{"formula": "BeGeN2", "sg": "I-42d", "xc": "r2SCAN", "average Be Bader charge [e]": 1.73, "average Ge Bader charge [e]": 2.05, "average N Bader charge [e]": -1.89}